MgGeN2 [R3m], neutral Ge interstitial, 28-atom cell, from the pure elements / r2SCAN+D3(BJ) (remark: doubtful: it includes the strain energy of another functional's geometry) / ΔEf: 4.03 eV
ordered W0.5Mo0.5Te2 [P-6m2], neutral W on the Te site (WTe) (next to 3 W), 24 atoms per supercell, pure elements as reference / rev-vdW-DF2 / ΔEf: 4.42 eV
ordered W0.25Mo0.75N [P-3m1], neutral Mo-site vacancy (VMo) (site 1 of 2), 32 atoms per supercell, pure elements as reference / PET-OMAD-S (machine-learned potential) / ΔEf: 0.33 eV
In2GaAlO6 [R3], neutral Al-site vacancy (VAl), 40 atoms per supercell, pure elements as reference / MACE-MPA-0 (machine-learned potential) / ΔEf: 11.30 eV
Ge [R-3m], neutral monovacancy (VGe), referenced to the elemental phases, 32 atoms per supercell, biaxial ε∥ = +1.6% in (111) / Tersoff (force field) / ΔEf: 3.37 eV; vs expt.: Ge (Fd-3m): vacancy formation energy = 2.01 eV
Fe2Co3Ga [P4/mmm], neutral Ga on the Fe site (GaFe), 24 atoms per supercell, pure elements as reference / SevenNet-l3i5 (machine-learned potential) / ΔEf: -0.71 eV
TaNbC2 [R-3m], neutral Ta vacancy, 28-atom cell, from the pure elements / GGA-PBE / ΔEf: 4.04 eV
wurtzite MgS [P63mc], neutral native Mg interstitial (Mg_i), (0001) biaxial strain ε = +1.6%, 36-atom cell, S-rich limit / GGA-PBEsol / ΔEf: 6.08 eV
WMoS3Se [P3m1], neutral S vacancy (site 3 of 6), 36-atom cell, from the pure elements / DFT-LDA (remark: doubtful: it includes the strain energy of another functional's geometry) / ΔEf: 3.80 eV
Al3PAsSb [P3m1], neutral Sb-site vacancy (VSb), 24 atoms per supercell, pure elements as reference / r²SCAN (remark: doubtful) / ΔEf: 3.19 eV
SnHfO4 [Cmmm], neutral O-site vacancy (VO) (next to 2 Hf and 1 Sn), 24 atoms per supercell, pure elements as reference / GGA-PBEsol (remark: doubtful) / ΔEf: 4.83 eV
SnO2 [I-42d], neutral H interstitial (H_i), O-rich limit, 24-atom supercell / LAK (remark: doubtful: it includes the strain energy of another functional's geometry) / ΔEf: 0.37 eV